Simulation summary

With RPBE, we obtain for zinc-blende HfC a calculated lowest direct band-gap energy E_dir of 0.353 eV.